Calculated properties

## Ag3PSe4 (Pmn21), holes
HSE06 with spin–orbit coupling results
thermopower S with 1e+18 carriers/cm³ at 600 K: 694 uV/K
thermopower S with 1e+19 carriers/cm³ at 600 K: 496 uV/K
thermopower S with 1e+20 carriers/cm³ at 600 K: 300 uV/K
thermopower S with 1e+21 carriers/cm³ at 600 K: 117 uV/K

## KHoBeF6 (P2_1/m, #11)
HSE results
optical dielectric constant: 2.08
index of refraction: 1.44
Δn: 0.017
electronic zero-frequency reflectivity R(0): 0.033
electronic polarizability volume: 7.32 Å³ per formula unit

## TbCrO3 (Pnma, #62)
r2SCAN+U results
remark: 4f levels left out
E above hull: 0.0 meV atom⁻¹
ρ_calc: 7.81 g/cm3
M_tot (excl. 4f): 0.00 μB per formula unit

## Sr2Pt3O8 (C2/m, #12), electrons in the conduction band
HSE06 with spin–orbit coupling results
thermopower S with 1e+18 carriers/cm³ at room temperature: -668 uV/K
thermopower S with 1e+19 carriers/cm³ at room temperature: -470 uV/K
thermopower S with 1e+20 carriers/cm³ at room temperature: -274 uV/K
thermopower S with 1e+21 carriers/cm³ at room temperature: -96 uV/K

## Sr2MgH6 (P-3m1)
r²SCAN results
shortest Mg–H bond length: 1.94 Å
shortest Sr–H bond length: 2.56 Å

## BaIn2Te4 (P4/nbm, #125), T = 600 K
r2SCAN+rVV10 results
frequency below which phonons contribute 50% of κ_L: 25 1/cm
frequency below which phonons contribute 90% of κ_L: 76 1/cm

## La5InS8 (I-4)
r²SCAN results
remark: signs depend on the cell's orientation
second-order NLO tensor element d14: 12.2 pm/V
second-order NLO tensor element d31: 4.90 pm/V

## defect chalcopyrite ZnGa2S4, electrons in the conduction band
r2SCAN with spin–orbit coupling results
maximum S²σ/τ at room temperature: 3.2 ×10¹⁰ W/(m K² s)
maximum S²σ/τ at 600 K: 12 ×10¹⁰ W/(m K² s)
maximum S²σ/τ at 900 K: 27 ×10¹⁰ W/(m K² s)

## BaSc2S4 (Pnma, #62)
r²SCAN results
per-axis rms displacement of Ba atoms from equilibrium at 0 K: 0.038 Å
per-axis rms displacement of Sc atoms from equilibrium at 0 K: 0.047 Å
per-axis rms displacement of S atoms from equilibrium at 0 K: 0.051 Å

## Cu3PSe2S2 (Pmn2_1, #31)
r²SCAN results
average phonon frequency of the Cu atoms: 121 1/cm
average phonon frequency of the P atoms: 337 1/cm
average phonon frequency of the Se atoms: 159 1/cm
average phonon frequency of the S atoms: 268 1/cm

## SnP3 (R-3m, #166)
r²SCAN results
remark: without LO-TO splitting
highest Γ-point phonon frequency: 408 1/cm

## Cd5ZnO6 (C2/m, #12)
r2SCAN with spin–orbit coupling results
remark: The undoped crystal's own electrons and holes change the coefficient by 10 μV/K or more up to 10¹⁹ per cm³ at 300 K, up to 10²⁰ at 600 K and up to 10²⁰ at 900 K, and the second set's often at heavier doping and lower temperature too. Those values, of which some even have their sign reversed, hang on the gap, and on giving electrons and holes the same relaxation time. r2SCAN usually makes a gap too narrow. HSE06 gives these bands a gap of 1.02 eV
intrinsic Seebeck coefficient at room temperature with DOS scattering: -265 uV/K
intrinsic Seebeck coefficient at 600 K with DOS scattering: -128 uV/K
intrinsic Seebeck coefficient at 900 K with DOS scattering: -94 uV/K

## Ag3Hg2In3Te8 (P-4, #81), hole transport
r2SCAN with spin–orbit coupling results
remark: The undoped crystal's own electrons and holes change the coefficient by 10 μV/K or more up to 10¹⁸ per cm³ at 300 K, up to 10¹⁹ at 600 K and up to 10¹⁹ at 900 K, and the second set's often at heavier doping and lower temperature too. Those values, of which some even have their sign reversed, hang on the gap, and on giving electrons and holes the same relaxation time. r2SCAN usually makes a gap too narrow. HSE06 gives these bands a gap of 0.48 eV
thermopower S with 1e+18 carriers/cm³ at 900 K: -75 uV/K
thermopower S with 1e+19 carriers/cm³ at 900 K: 77 uV/K
thermopower S with 1e+20 carriers/cm³ at 900 K: 206 uV/K
thermopower S with 1e+21 carriers/cm³ at 900 K: 80 uV/K

## Cu(OH)F (P21/c), at 300 K
r2SCAN+rVV10 results
lattice thermal conductivity (κ_l) along [100]: 6.3 W/m·K
lattice thermal conductivity along [010]: 7.6 W/m·K
lattice thermal conductivity along [001]: 8.8 W/m·K

## ordered Mg0.75Cd0.125Zn0.125O (P4/mmm, #123), electrons in the conduction band
HSE06 with spin–orbit coupling results
thermopower S with 1e+18 carriers/cm³ at 900 K: -481 uV/K
thermopower S with 1e+19 carriers/cm³ at 900 K: -286 uV/K
thermopower S with 1e+20 carriers/cm³ at 900 K: -116 uV/K

## Fr3V2Br9 (P6_3/mmc, #194)
r2SCAN+U+rVV10 results
vibrational Helmholtz free energy at 50 K: 18 meV atom⁻¹
vibrational Helmholtz free energy at 100 K: 9 meV atom⁻¹
vibrational Helmholtz free energy at 200 K: -24 meV atom⁻¹
vibrational Helmholtz free energy at 298 K: -68 meV atom⁻¹
vibrational Helmholtz free energy at 600 K: -247 meV atom⁻¹
vibrational Helmholtz free energy at 1000 K: -544 meV atom⁻¹

## AgAsSeO6 (P312, #149), T = 600 K
r²SCAN results
wavenumber below which modes carry 50% of the heat in a polycrystal with 100 nm grains: 195 1/cm
wavenumber below which modes carry 90% of the heat in a polycrystal with 100 nm grains: 435 1/cm

## SrCoF6 (C2/m, #12)
r2SCAN+U results
remark: has imaginary modes
phonon ω_min (imaginary modes negative): -42 1/cm
largest phonon frequency in the Brillouin zone: 706 1/cm
frequency of the highest longitudinal optical (LO) mode at the Γ point: 693 1/cm

## Tb2SnS5 (Pbam, #55), T = 300 K
r²SCAN results
wavenumber below which modes carry 50% of the heat in a polycrystal with 100 nm grains: 72 1/cm
wavenumber below which modes carry 90% of the heat in a polycrystal with 100 nm grains: 183 1/cm

## SrSnSiO5 (C2/c, #15), electrons in the conduction band
r2SCAN with spin–orbit coupling results
thermopower S with 1e+18 carriers/cm³ at room temperature: -387 uV/K
thermopower S with 1e+19 carriers/cm³ at room temperature: -198 uV/K
thermopower S with 1e+20 carriers/cm³ at room temperature: -61 uV/K

## Rb2GeSi3O9 (P63/m)
r²SCAN results
optical dielectric constant: 2.73
ε_ion: 4.00
index of refraction: 1.65
Δn: 0.012
electronic zero-frequency reflectivity R(0): 0.060
electronic polarizability volume: 17.2 Å³ per formula unit

## LuSn2 (Cmcm, #63)
r²SCAN results
percentage change in lattice constant a for a volume change of 1%: 0.27
per cent change in b-axis length for a unit-cell volume change of 1 per cent: 0.48
percent expansion of the c axis for 1% volume expansion: 0.25

## HfTiO4 (P21212), at 300 K
r²SCAN results
size of cubic forces relative to harmonic forces in per cent for classical thermal motion: 14
percent of heat-carrying phonon scattering due to four-phonon processes: 7
coherences' conductivity κ_C as a percentage of total lattice thermal conductivity: 11

## Ag3TaSe3S (R3m)
r2SCAN and r2SCAN+rVV10 results
total (electronic + ionic) dielectric constant: 5